First-principles data

1. ordered Zr0.5Ti0.5Cl4 (P2): DFT-r2SCAN (remark: doubtful) direction-averaged hole mass mh (harmonic mean) 2.011 m₀
2. TlTaS3 (Pnma), (010) surface, 6.9 Å film: DFT-r2SCAN mean nearest-neighbor separation 2.411 angstrom, distance between the top and bottom atomic planes of the slab 6.471 angstrom, separation of the closest pair of atoms 2.218 angstrom
3. Ni2Co2W3Fe (Cmm2): DFT (LDA) (remark: doubtful: it includes the strain energy of another functional's geometry) excess enthalpy over a mechanical mixture of Pmmm W2CoNi and Pmmm Fe2CoNi -8.999 meV atom⁻¹
4. ordered K0.5Rb0.5Au (Fm-3m): DFT-PBE atomic volume 34.8 Å³ per atom